DFT results

Ga2S3 [C2/m]
functional: r²SCAN+rVV10
crystallographic density Dx: 4.07 g/cm³
formation energy with respect to competing phases: 92 meV atom⁻¹
cohesive energy Ec: 3.78 eV per atom
lab value: Ga2S3 (Cc): cohesive energy 3.92 eV per atom (heats of formation); Ga2S3 (monoclinic, Cc): density 3.7 g/cm³ (298 K)

CsSnF3 [R3c]
functional: rev-vdW-DF2
computed band gap: 3.59 eV

WS2 [R3m]
functional: DFT (r2SCAN)
conduction-band effective mass: 0.52 m_e

MgZrN2 [I41/amd]
functional: hybrid DFT (HSE06)
computed min. direct gap: 1.60 eV

RbTlH2S2 [Pm]
functional: DD-r²SCANH with spin-orbit coupling
DD-r²SCANH direct–fundamental gap difference Eg,dir − Eg: 0.55 eV

Zr2PdN [Cmcm]
functional: DFT (PBEsol)
lowest Drude plasma frequency in any crystal direction: 3.47 eV
maximum directional plasma frequency ωp,max: 4.71 eV
Fermi velocity (RMS average): 3.16 10⁵ m/s
ρ × λ: 10.9 10⁻¹⁶ Ω m²
best-axis ρλ product: 8.5 10⁻¹⁶ Ω m²
resistivity–mean free path product along the least favorable axis: 13.6 10⁻¹⁶ Ω m²

Cu2Al2Si3P7 [Imm2]
functional: DFT (r2SCAN)
crystallographic density Dx: 3.09 g/cm³
formation energy with respect to competing phases: 42 meV atom⁻¹
cohesive energy Ec: 4.13 eV per atom
N(EF): 0.19 per eV per atom

Na3VS4 [I-43m]
functional: r²SCAN+rVV10
net magnetic moment μ: 0.00 μ_B/atom

HfAu4 [I4/m]
functional: linear response in PBEsol
electron-phonon mass enhancement parameter λ: 0.18

NaLiBe2F6 [C2/c]
functional: DFT (r2SCAN)
volume: 9.8 Å3/atom

KAu4In4 [I4/m]
functional: r²SCAN+rVV10
volume: 25.6 Å3/atom

Ba(N3)2 [I4/mmm]
functional: HSE06, of the electrons alone, at long wavelengths
optical birefringence: 0.463
real part of the refractive index: 1.612

Sr3Bi4I2 [I4/mmm]
functional: r²SCAN, for the best-conducting or the mean polarisation
lowest plasmon energy for the most conductive or the average polarisation: 2.99 eV

PdCu3N [Pm-3m]
functional: DFT (r2SCAN)
crystallographic density Dx: 9.10 g/cm³
formation energy with respect to competing phases: 131 meV atom⁻¹
cohesive energy Ec: 4.07 eV per atom
N(EF): 0.06 per eV per atom

InVO4-III
functional: DFT (r2SCAN)
formation energy per atom: -2.28 eV per atom

Li15Cu8Si6 [P-3], wavelength: 633, thickness: 10
functional: DFT (r2SCAN)
smallest principal plasma frequency ħω_p: 2.06 eV
ratio of the second-largest to the largest principal plasma energy: 1
reflectance R at λ = 633 nm: 56 %
−ε′/ε″ (633 nm): 0.23
lightness L*: 78
CIELAB red–green component: -6

NaLaMgTeO6 [R3]
functional: DFT (r2SCAN)
crystallographic density Dx: 5.67 g/cm³
formation energy with respect to competing phases: 12 meV atom⁻¹
cohesive energy Ec: 5.01 eV per atom

KCu4S3 [Cmcm]
functional: DFT (PBE)
volume: 19.5 Å3/atom

RbNa(IO3)2 [Pc]
functional: DFT (r2SCAN)
net magnetic moment μ: 0.00 μ_B/atom

ZrCl2F [Cmcm]
functional: r²SCAN+rVV10
formation energy per atom: -2.56 eV per atom

Ag4SeS [P21/m]
functional: hybrid DFT (HSE06)
computed band gap: 1.75 eV

LaCuBi2 [P4/nmm]
functional: r²SCAN+rVV10
maximum directional plasma frequency ωp,max: 5.93 eV
ratio of the second-smallest to the smallest plasma frequency: 2.7

Li4Tl2BeCl12 [P1]
functional: r²SCAN+rVV10
lowest optic-mode frequency ω_opt,min: 42 cm^-1
highest phonon frequency at Γ with the non-analytical term correction: 541 cm^-1
combined spectral width of the hyperbolic regions: 257 cm^-1
wavenumber of the lowest infrared-active vibration: 42 cm^-1

Ba3SnS [Pnma], temperature: 300
functional: Boltzmann equation in PET-MAD, on a structure that the potential relaxed and DFT didn't
relative weight of the Wigner coherence term in κ_lat at room temperature (BTE with an ML interatomic potential): 24 %
Γ_4ph/Γ_total of heat-carrying modes (300 K, BTE, ML potential): 13 %
phonon MFP at 50% of cumulative κL at room temperature from the Boltzmann transport equation with an MLIP: 4.3 nm